We ran rev-vdW-DF2 on the saddle point for O diffusing into the Si-terminated tetragonal MoSi₂(112) surface (weakest-bound O_ads of 8 per cell (9.7 atoms nm⁻²), between its minimum-energy sites on the surface and in the first 2.15 Å below, coadsorbates staying on the surface) (remark: the layer reconstructs the surface, and other reconstructions may be lower) and found that its vertical position of O above the clean surface's outermost atoms is 0.56 angstrom, its distance between O and the closest Si atom is 1.64 angstrom, its distance between O and the closest Mo atom is 2.20 angstrom, its nearest-neighbor O–O distance between this atom and the rest of the layer is 2.54 angstrom and its Bader charge on O is -1.51 e.